compound  space group  theory  volume [Å³ per atom]
Sr2La2NiTa2N7  Immm  DFT (PBEsol)  15.6